DFT results

- Cd4MgO5 (C2/m, #12), element: Mg: harmonic phonons in HSE06 (as a correction to r2SCAN's) lowest optical phonon at Γ (negative if imaginary) by HSE06 92 cm⁻¹, highest phonon at Γ without the LO shift by HSE06 487 cm⁻¹, lowest phonon among the waves that double the cell (negative if imaginary) by HSE06 61 cm⁻¹, most imaginary phonon (negative, or 0 if there is none) by HSE06 0 cm⁻¹, top of the phonon spectrum by HSE06 537 cm⁻¹, mean phonon frequency by HSE06 249 cm⁻¹
- delafossite copper scandium oxide (R-3m, #166), element: Cu: harmonic phonons in HSE06 (as a correction to r2SCAN's) lowest optical phonon at Γ (negative if imaginary) by HSE06 140 cm⁻¹, highest phonon at Γ without the LO shift by HSE06 701 cm⁻¹, lowest phonon among the waves that double the cell (negative if imaginary) by HSE06 53 cm⁻¹, most imaginary phonon (negative, or 0 if there is none) by HSE06 0 cm⁻¹, top of the phonon spectrum by HSE06 748 cm⁻¹, mean phonon frequency by HSE06 338 cm⁻¹